Sc4SnN3(10-12) surface in No. 194
functional: r2SCAN
surface energy γ: 1.65 J/m²

Heusler ScAg2In
functional: r2SCAN+rVV10
magnetization M: 0.00 μB/atom